DFT results

When an O vacancy near the interface of orthorhombic HfO2(100) on amorphous SiO2 (4.5 Å into the orthorhombic HfO2 from interface 1, at a site bonded to 3 Hf) is calculated with TASK (remark: one site in one model; a nearby site is lower; a lower state of another sort isn't counted; the same calculation in HSE06 missed its lab check), the Fermi energy, from the orthorhombic HfO<sub>2</sub> VBM, at which charge states +2 and +1 are equally stable is 3.29 eV.